With transition-state theory on HSE06-D3(BJ)//r2SCAN+rVV10, we obtain for the reaction O-H* + Ru(dmbd)(CO)3 → O-Ru(CO)3(dmbd·H)* (Ru(dmbd)(CO)3 = tricarbonyl(2,3-dimethylbutadiene)ruthenium) on Si(100)-(2×1) with one Si–OH and one Si–H per dimer and all Si–OH sites along the same edge of the row (surface cell area 1.18 nm², p = 10 Pa) (remark: r2SCAN+rVV10 missed its lab check on sticking probabilities; the product can fall back, so it assumes a further step that takes 1 s; the saddle may be that of another motion) a lg(r_net / s⁻¹) per site, competing pathways excluded, T = 150 °C of -12.0, a lg(r_net / s⁻¹) per site, competing pathways excluded, T = 250 °C of -12.7, a lg(r_net / s⁻¹) per site, competing pathways excluded, T = 350 °C of -13.1 and a lg(r_net / s⁻¹) per site, competing pathways excluded, T = 450 °C of -13.4. Calculations on tris(methylcyclopentadienyl)yttrium adsorbed on a full inhibitor layer of (dimethylamino)trimethylsilane (bound by SiMe3(NMe2) + H* → SiC3H9* + C2H7N; 2.5 per nm²) on amorphous HfO2 surface bearing 6.7 OH groups per nm² (surface cell area 1.19 nm², p = 10 Pa) with transition-state theory on rev-vdW-DF2//r2SCAN+rVV10 (remark: not checked against measurements; one patch of a glass that a learned potential made; with estimated vibrations) yield a log10 θ_mol,eq (fractional, non-reactive) at 250 °C of -7.9.